| Crystal | Space group | Functional | Calculated band gap [eV] |
|---|---|---|---|
| CsGeClI₂ | Pmmm | HSE06@PBE | 2.58 |